Calculated properties

compound	space group	system	functional	E_vac − E_CBM [eV]
Cr1 Ga1 O6 Ta1	P42nm, no. 102	(110)-oriented surface, terminated by 3 O over Ga2Cr2Ta2O6, from the bulk band edges	HSE06	6.04
Ge1 Li1 O5 Ta1	C2/c, no. 15	(001)-oriented surface, terminated by a half layer of LiGeO over O, from the bulk band edges	HSE06	3.08